DFT (r2SCAN) gives In substituting for Si in Hf2GeSiO8 (Cmm2) (1 in 4) a computed largest gap near EF of 3.411 eV and a computed energy gap between occupied and unoccupied states of 0.000 eV. DFT (PBEsol) predicts that a neutral O vacancy (V_O) (next to 1 Au and 2 Mn) in AuMnO₃ (P2₁/m, monoclinic) (30-atom cell, from the pure elements) (remark: not the ground state; doubtful: it relaxed to a cell whose proportions differ from the given one's by over 8%) has a defect formation energy of 2.43 eV. SG4 gives a neutral Sb-on-As antisite (next to 4 Al) in GaAl3As2Sb2 (R3m) (32-atom cell) a computed energy gap between occupied and unoccupied states of 0.000 eV. DFT (r2SCAN) predicts that NiSrGe₂ (Cmmm, orthorhombic) has an E_f of -0.51 eV atom⁻¹. SevenNet-0 (machine-learned potential) gives Sn₃Mg₄ (Immm, orthorhombic) a V/N of 23.9 A^3/atom. DFT (r2SCAN) gives TaFeRhZn (F-43m) a lattice parameter a of 6.020 Å, a ρ of 12.33 g/cm^3, an average nearest-neighbor distance ⟨dNN⟩ of 2.607 Å and a smallest interatomic separation of 2.607 Å. DFT (PBEsol) predicts that a neutral Hf antisite on the In site (Hf_In) in InTi₂Hf (P4/mmm, tetragonal) (32-atom cell, from the pure elements) has a defect formation energy of 1.09 eV. DFT (r2SCAN) gives Fe₄As₄TeSe₃ (P1, triclinic) an E_f of -0.21 eV atom⁻¹. DFT (PBEsol) predicts that TaVGe (P-62m, hexagonal) has a computed VBM–CBM gap of 0.00 eV. r²SCAN+SOC gives a neutral Al vacancy (V_Al) in AlGaTi₄N₂ (P-6m2, hexagonal) (32-atom cell) a density of states within about 0.4 eV of the Fermi energy of 0.507 states/eV per atom. DFT (r2SCAN) gives a neutral K antisite on the Cs site (K_Cs) in RhK₂CsO₂ (I4/mmm, tetragonal) (30-atom cell, from the pure elements) a defect formation energy of 0.12 eV. DFT (r2SCAN) gives Pt substituting for Ir (Pt_Ir) (next to 8 Ir and 4 Ni) in Ni₄Ir₃ (I4/mmm, tetragonal) (1 in 15) a lattice parameter a of 2.674 Å, a lattice constant c of 23.85 Å, an average distance from the dopant site to its 12 nearest neighbors of 2.664 Å and a volumetric strain based on volume per atom of 0.199 %. hybrid DFT (HSE06) predicts that a (11-20)-oriented Ni₂PtSi₃ surface (R3m, rhombohedral) (5.6 Å film) has a density of states within about 0.2 eV of the Fermi energy of 0.279 states/eV per atom. AM05 predicts that Pd substituting for Cu (Pd_Cu) in CuNiCo₄ (P-6, hexagonal) (1 in 6) (remark: doubtful) has a net spin magnetization integrated over the cell of 42.95 μB. DFT (r2SCAN) gives the (110) surface of CeSi₂ (cerium disilicide) (I4₁/amd, tetragonal) (10.0 Å film) a surface energy σ of 1.00 J m-2. hybrid DFT (HSE06) gives M'-type gadolinium tantalate a computed largest gap near EF of 5.678 eV, a computed energy gap between occupied and unoccupied states of 5.678 eV and a maximum spin magnetic moment on a single atom of 6.936 μB. hybrid DFT (HSE06) predicts that Zn₅NbZr₄ (P4/mmm, tetragonal) (remark: doubtful: it includes the strain energy of another functional's geometry) has an E_f of -0.21 eV atom⁻¹. DFT (PBEsol) predicts that a (010)-oriented Ni₄GeSi₃ surface (Pmn2₁, orthorhombic) (10.4 Å film) has an E_vac − EF of 4.92 eV. vdW-DF predicts that Sn₂Ni₄YLa (P-6m2, hexagonal) has a density of states within about 0.2 eV of the Fermi energy of 0.725 states/eV per atom. hybrid DFT (HSE06) predicts that the (001) surface of ZrGe (Pnma) (8.1 Å film) has an E_vac − EF of 3.77 eV. rVV10 predicts that V₂W₂S₅Se₃ (P3m1, trigonal) has a density of states within about 0.4 eV of the Fermi energy of 0.247 states/eV per atom, a spin polarisation in the vicinity of the Fermi level of -36.93 % and a maximum spin magnetic moment on a single atom of 0.829 μB. rev-vdW-DF2 predicts that Sc3RhIn3Sn2 (P-62m) has a density of states within about 0.2 eV of the Fermi energy of 0.375 states/eV per atom. DFT (r2SCAN) predicts that PbFe₂Sr₃O₉ (P-3m1, trigonal) has a density of states within about 0.4 eV of the Fermi energy of 0.098 states/eV per atom, a spin polarisation in the vicinity of the Fermi level of 78.97 % and a maximum spin magnetic moment on a single atom of 3.433 μB. AM05 gives a (010)-oriented Sn₂CuPdLa surface (P2₁/m, monoclinic) (11.1 Å film) (remark: doubtful: it includes the strain energy of another functional's geometry) a surface energy σ of 1.16 J m-2.